Calculated properties

Task: estimate the r2SCAN (VASP, relaxed, k points: 6) result for B-doped a-Ti<sub>0.50</sub>(Si,Ge)0.50/Si<sub>0.5</sub>Ge<sub>0.5</sub> contact sample 14 (dopant on Si site 1, plane 4, coordination: 2 Ge + 2 Si).
Answer: ΔE<sub>seg</sub> (bulk reference) -0.301 eV, electron barrier height shift 0.644 eV and V<sub>doped</sub> − V<sub>undoped</sub> -11.2 Å3

Task: estimate the PET-MAD (a learned potential, unrelaxed) result for P for Ge in the film (site 6, with 3 Ti, 1 Ge and 2 Si as neighbours) at a contact of amorphous Ti0.33(Si,Ge)0.67 on Si0.5Ge0.5, sample 3.
Answer: ΔE<sub>seg</sub> (bulk reference) -0.458 eV

Task: estimate the r2SCAN (VASP, relaxed) result for As for Si in plane 3 (site 1, with 3 Ge and 1 Si as neighbours) at a contact of amorphous Ti0.50(Si,Ge)0.50 on Si0.5Ge0.5, sample 7.
Answer: ΔE<sub>seg</sub> (bulk reference) -0.565 eV, electron barrier height shift -0.872 eV and V<sub>doped</sub> − V<sub>undoped</sub> 2.95 Å3

Q: What does PET-MAD (a learned potential, unrelaxed) give for the Ga-on-Si defect in atomic layer 1 (site 1, next to 4 Si atoms) of the Si/amorphous Zr<sub>0.50</sub>Si<sub>0.50</sub> junction, sample 3?
A: The ΔE<sub>seg</sub> (bulk reference) is -0.066 eV.

Q: What does r2SCAN (VASP, relaxed) give for the gallium dopant occupying germanium site 4 in atomic plane 1, surrounded by 2 Ti, 1 Ge and 2 Si atoms, in sample 4 of the interface between Si<sub>0.5</sub>Ge<sub>0.5</sub> and amorphous Ti<sub>0.33</sub>(Si,Ge)0.67?
A: The ΔE<sub>seg</sub> (bulk reference) is -0.287 eV, the electron barrier height shift is 0.111 eV and the V<sub>doped</sub> − V<sub>undoped</sub> is -0.144 Å3.

Task: estimate the HSE06 with spin–orbit coupling result for Sb-doped a-Ti<sub>0.50</sub>(Si,Ge)0.50/Si<sub>0.5</sub>Ge<sub>0.5</sub> contact sample 15 (dopant on Si site 1, plane 1, coordination: 3 Ge + 1 Si).
Answer: ΔE<sub>seg</sub> (bulk reference) -1.26 eV and electron barrier height shift -0.379 eV

Q: What does r2SCAN (our DFT code, unrelaxed) give for the B-on-Si defect in atomic layer 3 (site 1, next to 4 Si atoms) of the Si/amorphous Ti<sub>0.50</sub>Si<sub>0.50</sub> junction, sample 25?
A: The ΔE<sub>seg</sub> (bulk reference) is -0.629 eV and the electron barrier height shift is 0.642 eV.

Q: What does HSE06 with spin–orbit coupling give for Ga_Si at the a-Ti<sub>0.50</sub>Si<sub>0.50</sub>/Si contact (sample 7, plane 2, site 2, neighbours: 1 Ti, 4 Si)?
A: The ΔE<sub>seg</sub> (bulk reference) is -0.993 eV and the electron barrier height shift is 0.122 eV.

Task: estimate the r2SCAN (VASP, relaxed) result for In-doped a-Ti<sub>0.50</sub>(Si,Ge)0.50/Si<sub>0.5</sub>Ge<sub>0.5</sub> contact sample 17 (dopant on Si site 1, plane 4, coordination: 2 Ge + 2 Si).
Answer: ΔE<sub>seg</sub> (bulk reference) -0.326 eV, electron barrier height shift 0.768 eV and V<sub>doped</sub> − V<sub>undoped</sub> 4.50 Å3

Q: What does r2SCAN (VASP, unrelaxed) give for substitutional As on Si site 3 of plane 5, with 4 Si nearest neighbors, in wide sample 3 of an amorphous Ti<sub>0.50</sub>Si<sub>0.50</sub> contact to Si?
A: The ΔE<sub>seg</sub> (bulk reference) is -0.27 eV and the electron barrier height shift is -0.321 eV.

Q: What does r2SCAN (VASP, relaxed) give for the P-on-Si defect in atomic layer 4 (site 1, next to 4 Si atoms) of the Si/amorphous Ti<sub>0.50</sub>Si<sub>0.50</sub> junction, sample 3?
A: The ΔE<sub>seg</sub> (bulk reference) is -0.0269 eV, the electron barrier height shift is -0.312 eV and the V<sub>doped</sub> − V<sub>undoped</sub> is 2.66 Å3.

Q: What does PET-MAD (a learned potential, unrelaxed) give for In for Si in plane 3 (site 4, with 1 Ti and 4 Si as neighbours) at a contact of amorphous Ti0.50Si0.50 on Si, sample 11?
A: The ΔE<sub>seg</sub> (bulk reference) is -0.354 eV.

Task: estimate the PET-MAD (a learned potential, unrelaxed) result for the Se dopant in a void of the amorphous Ti<sub>0.50</sub>(Si,Ge)0.50 contact layer on Si<sub>0.5</sub>Ge<sub>0.5</sub> (wide sample 9, site 1, coordinated by 2 Ti, 5 Ge and 1 Si).
Answer: ΔE<sub>seg</sub> (bulk reference) 1.80 eV

Q: What does r2SCAN (VASP, relaxed) give for S_Si at the a-Ti<sub>0.50</sub>(Si,Ge)0.50/Si<sub>0.5</sub>Ge<sub>0.5</sub> interface (layer 1, site 6, neighbors: 3 Ti + 3 Si, wide sample 2)?
A: The ΔE<sub>seg</sub> (bulk reference) is -2.74 eV, the electron barrier height shift is -0.0404 eV and the V<sub>doped</sub> − V<sub>undoped</sub> is 12.6 Å3.

Q: What does PET-MAD (a learned potential, unrelaxed) give for S_Si at the a-Ti<sub>0.33</sub>Si<sub>0.67</sub>/Si contact (sample 1, plane 1, site 1, neighbours: 2 Ti, 3 Si)?
A: The ΔE<sub>seg</sub> (bulk reference) is -0.892 eV.

Task: estimate the PET-MAD (a learned potential, unrelaxed) result for Sb for Si in plane 2 (site 4, with 4 Si as neighbours) at a contact of amorphous Ni0.50Si0.50 on Si, sample 3.
Answer: ΔE<sub>seg</sub> (bulk reference) -0.398 eV

Task: estimate the r2SCAN (VASP, relaxed, force limit: 0.01) result for substitutional Se on Si site 14, coordinated by 5 Ti and 3 Si, on the film side of the interface between Si and amorphous Ti<sub>0.50</sub>Si<sub>0.50</sub> (wide sample 5).
Answer: ΔE<sub>seg</sub> (bulk reference) -1.46 eV, electron barrier height shift -0.0264 eV and V<sub>doped</sub> − V<sub>undoped</sub> 4.75 Å3

Task: estimate the PET-MAD (a learned potential, unrelaxed) result for Sb for Si in plane 2 (site 4, with 2 Ti and 3 Si as neighbours) at a contact of amorphous Ti0.50Si0.50 on Si, sample 23.
Answer: ΔE<sub>seg</sub> (bulk reference) -1.28 eV

Task: estimate the r2SCAN (VASP, relaxed) result for As-doped a-Ni<sub>0.50</sub>(Si,Ge)0.50/Si<sub>0.5</sub>Ge<sub>0.5</sub> contact sample 1 (dopant on Si site 1, plane 3, coordination: 2 Ge + 2 Si).
Answer: ΔE<sub>seg</sub> (bulk reference) -0.581 eV, electron barrier height shift -0.529 eV and V<sub>doped</sub> − V<sub>undoped</sub> 3.90 Å3

Task: estimate the HSE06 with spin–orbit coupling result for carbon replacing silicon at site 2, surrounded by 2 Ti, 1 Ge and 2 Si, in an amorphous Ti<sub>0.33</sub>(Si,Ge)0.67 film contacting Si<sub>0.5</sub>Ge<sub>0.5</sub> (sample 2).
Answer: ΔE<sub>seg</sub> (bulk reference) -0.586 eV and electron barrier height shift -0.104 eV